When a neutral S vacancy in Zn4P6N12S (I-43m) (S-rich) is calculated with DFT (r2SCAN), the E_form is 5.0 eV.

We ran DFT (r2SCAN) on CdP2 (Pna21) and found that its shortest P–P distance is 2.17 angstrom and its first-neighbor distance r(Cd–P) is 2.55 angstrom.

When the La3AgSiS7(11-20) surface (No. 173) (outermost layer half a layer of Ag2Si2S2, subsurface S) is calculated with DFT (r2SCAN), the filled surface-state position with respect to the VB maximum is 0.39 eV and the isotropic surface stress f (tensile positive) is 0.5 N/m.

When the LaBiO4(021) surface (No. 15) (outermost layer half a layer of O, subsurface O, half a layer of O and O, from the bulk band edges) is calculated with hybrid DFT (HSE06), the EA is 4.8 eV.